Simulation summary

formula	system	method	remark	result
amorphous InZnO_x (In/Zn = 1/2)	O atom (bonded to 1 In and 3 Zn; 3.26 Å from the defect) at interstitial H (charge -1; as H on metal; nearest metals Zn at 1.6 Å, In at 1.8 Å, Zn at 2.4 Å, Zn at 2.9 Å and Zn at 3.1 Å)	r2SCAN	such values missed their lab check; a learned potential made the glass; usually not the lowest form at this charge	quadrupole coupling C_Q of ¹⁷O -2.86 MHz; field-gradient asymmetry η 0.77
amorphous multicomponent oxide with In, Ga and Zn cations in a mole ratio of 2:3:1	O atom (bonded to 3 In, 1 Ga and 1 Zn; to 1 In, 1 Ga and 1 Zn without the defect; 2.62 Å from the defect) at an O vacancy with one H 4.2 Å away (charge -1; as H on metal; the missing O was bonded to 2 In and 2 Ga; the metals nearest to the vacant site are In at 1.6 Å, Zn at 1.8 Å, Ga at 1.9 Å, Ga at 3.1 Å and Ga at 3.6 Å)	HSE06 on r2SCAN geometries	such values missed their lab check; a learned potential made the glass; it may ionize in a larger cell; metals trap two of the electrons, and in HSE06 such forms are almost never as stable as charge +1	quadrupole coupling C_Q of ¹⁷O 3.13 MHz
amorphous InGaO_x (In/Ga = 1/5)	O atom (bonded to 3 Ga; 3.07 Å from the defect) at interstitial H (charge +1; as a hydroxyl; nearest metals Ga at 2.3 Å, In at 2.4 Å, Ga at 2.5 Å, In at 2.7 Å and Ga at 2.8 Å)	LAK on r2SCAN geometries	such values missed their lab check; a learned potential made the glass	quadrupole coupling C_Q of ¹⁷O 5.40 MHz
amorphous Ga-Zn oxide (Ga:Zn = 1:1)	O atom (bonded to 2 Ga and 1 Zn; 3.67 Å from the defect) at interstitial H (charge +1; as a hydroxyl; nearest metals Ga at 2.4 Å, Zn at 2.5 Å, Ga at 2.6 Å, Zn at 3.1 Å and Zn at 3.1 Å)	LAK on r2SCAN geometries	such values missed their lab check; a learned potential made the glass; includes a lasting rearrangement of the glass	quadrupole coupling C_Q of ¹⁷O 5.34 MHz
amorphous In-Ga-Zn oxide (In:Ga:Zn = 1:4:1)	O atom (bonded to 2 Ga and 1 Zn; 3.32 Å from the defect) at interstitial H (charge -1; as a hydroxyl; nearest metals Ga at 2.5 Å, In at 2.7 Å, In at 2.8 Å, In at 3.2 Å and Ga at 3.2 Å)	r2SCAN	such values missed their lab check; a learned potential made the glass; metals trap two of the electrons, and in HSE06 such forms are almost never as stable as charge +1	quadrupole coupling C_Q of ¹⁷O 3.84 MHz; field-gradient asymmetry η 0.59
amorphous GaZnO_x (Ga/Zn = 5/1)	O atom (bonded to 4 Ga; 2.62 Å from the defect) at an O vacancy holding one H (charge +1; as H on metal; the missing O was bonded to 3 Ga; nearest metals Ga at 1.8 Å, Ga at 1.8 Å, Ga at 2.0 Å, Zn at 2.9 Å and Ga at 3.0 Å)	LAK on r2SCAN geometries	such values missed their lab check; a learned potential made the glass; the sign means little, as η is near 1	quadrupole coupling C_Q of ¹⁷O 2.29 MHz
amorphous In-Ga oxide (In:Ga = 2:1)	O atom (bonded to 3 In and 1 Ga; 3.31 Å from the defect) at interstitial H (charge -1; as H on metal; nearest metals Ga at 1.7 Å, In at 1.9 Å, In at 2.9 Å, In at 3.2 Å and Ga at 3.6 Å)	HSE06 on r2SCAN geometries	such values missed their lab check; a learned potential made the glass; usually not the lowest form at this charge; the sign means little, as η is near 1	quadrupole coupling C_Q of ¹⁷O -2.05 MHz
amorphous multicomponent oxide with In, Ga and Zn cations in a mole ratio of 1:2:1	O atom (bonded to 1 In, 1 Ga and 3 Zn; 3.64 Å from the defect) at interstitial H (charge -1; as a hydroxyl; nearest metals Zn at 2.3 Å, Zn at 2.4 Å, Zn at 2.6 Å, Ga at 2.8 Å and Ga at 3.5 Å)	HSE06 on r2SCAN geometries	such values missed their lab check; a learned potential made the glass; metals trap two of the electrons, and in HSE06 such forms are almost never as stable as charge +1; includes a lasting rearrangement of the glass	quadrupole coupling C_Q of ¹⁷O -1.35 MHz